Computed values

melt-quenched amorphous InGaZnO4 (quench rate 3 K/ps), O atom (bonded to 1 In and 2 Zn; 3.78 Å from the defect) at an O vacancy holding one H (charge -1; as H on metal; the missing O was bonded to 1 In and 2 Ga; nearest metals Ga at 1.6 Å, In at 1.6 Å, Ga at 2.2 Å, In at 3.1 Å and Ga at 3.6 Å)
functional: HSE06 on r2SCAN geometries
remark: such values missed their lab check; a learned potential made the glass; metals trap two of the electrons, and in HSE06 such forms are almost never as stable as charge +1
electric quadrupole coupling constant C_Q of the O-17 nucleus: 1.74 MHz